{"formula": "trigonal CaMg₂P₂", "sg": "P-3m1, no. 164", "xc": "DFT (LDA)", "calculated band gap [eV]": 1.19}